Simulation summary

tetragonal CrZrN₂ (P4/mmm)
functional: PBE
mean atomic volume: 10.9 Å3/atom

ScSbSeTe₂, 2D sheet, +4% biaxial strain in its plane
functional: PBEsol
remark: doubtful
VBM depth below vacuum: 5.51 eV

rhombohedral ZnPbSeTe (R3m)
functional: PET-OMat-S (machine-learned potential)
remark: doubtful: it includes the strain energy of another functional's geometry
formation enthalpy: -0.32 eV per atom

WMo₃S₄Se₄, 2D sheet
functional: LDA
remark: doubtful
E_vac − E_CBM: 3.80 eV

rhombohedral Co₈NbTa₂Ti (R3m), +1.6% uniaxial strain along [0001], other dimensions held
functional: PBEsol
average DOS within approximately ±0.4 eV of the Fermi level: 1.439 states/eV per atom
spin polarisation near the Fermi level: -8.79 %
maximum local spin moment: 0.297 μB
elastic strain energy: 4.087 meV atom⁻¹
uniaxial stress (tension positive): 6.847 GPa

orthorhombic ordered Sn₀.₁₂₅Si₀.₃₇₅Ge₀.₅ (Pmm2), +2% biaxial strain in the (001) plane, other dimensions held
functional: PET-OMat-S (machine-learned potential)
lowest optical-branch frequency at the BZ center (negative for an imaginary mode): 62.11 cm^-1

Ta3Mn3Al2 (R3m)
functional: PBE
remark: doubtful
average DOS within approximately ±0.2 eV of the Fermi level: 0.878 states/eV per atom
spin polarisation near the Fermi level: -15.80 %
maximum local spin moment: 1.736 μB

trigonal MoTaSe₃Te (P3m1)
functional: r²SCAN+rVV10
average DOS within approximately ±0.2 eV of the Fermi level: 0.515 states/eV per atom

HfZrGe2O8 (I-4)
functional: PBEsol
lowest optical-branch frequency at the BZ center (negative for an imaginary mode): 148.0 cm^-1

tetragonal SnCuO₂ (P4mm), +1.5% uniaxial strain along [001]
functional: WC
average DOS within approximately ±0.2 eV of the Fermi level: 0.435 states/eV per atom
mean Fermi velocity ⟨v_F⟩: 3.311 10⁵ m/s

trigonal AlGa₂P₃ (P3m1)
functional: HSE06
computed E_g: 2.27 eV

hexagonal GeSe₂ (P6₂22)
functional: PBEsol
mean atomic volume: 34.1 Å3/atom

orthorhombic Hf₂LaNaO₆ (Cmmm)
functional: PBE
remark: without LO-TO splitting
top zone-centre optical mode: 771 cm^-1

tetragonal AgTa₂ (I4/mcm)
functional: PBE
remark: without LO-TO splitting
top zone-centre optical mode: 315 cm^-1

α-quartz SiO₂, +2% uniaxial strain along [1-100]
functional: CHGNet 0.3.0+D3(BJ) (machine-learned potential)
lowest optical-branch frequency at the BZ center (negative for an imaginary mode): 108.3 cm^-1

ordered AlSe₀.₇₅S₀.₂₅, 2D sheet
functional: PBEsol
VBM depth below vacuum: 5.98 eV

orthorhombic MnNbB₂ (Amm2)
functional: PBEsol
magnetic moment: 0.41 μB/atom

alpha-BeCl₂ (Ibam), -2% biaxial strain in the (100) plane
functional: HSE06
computed E_g: 7.86 eV

monoclinic Sn₄Au₂NiCo (C2/m), -4.5% biaxial strain in the (001) plane
functional: PBEsol
computed E_g: 0.00 eV

Zr2TiPdSi4 (Pm), -3.6% biaxial strain in the (001) plane
functional: r2SCAN
average DOS within approximately ±0.2 eV of the Fermi level: 0.463 states/eV per atom

L12 PtNi3 (Pm-3m)
functional: revPBE
magnetic moment: 0.64 μB/atom
experiment: saturation moment per atom = 0.415 μB (Cu3Au type, 0 K, ordered state)

rhombohedral AgCoMn₂Sb₂ (R3m), -1% uniaxial strain along [11-20]
functional: MACE-MPA-0 (machine-learned potential)
elastic strain energy: 0.379 meV atom⁻¹
uniaxial stress (tension positive): -0.618 GPa

Sc4AlGaN6 (P4/nmm), -1.5% biaxial strain in the (100) plane
functional: PBEsol
c: 25.74 angstrom
density: 4.839 g/cm^3
mean distance to the closest neighbouring atom: 2.093 angstrom
minimum distance from Sc to its nearest neighbors: 2.084 angstrom
d_max from Sc to its first coordination shell: 2.269 angstrom
ε_⊥ (normal to the (100) plane): 0.752 %

wurtzite GeC (P63mc), started as wurtzite
functional: r2SCAN
E − E(R3m): 4.23 meV atom⁻¹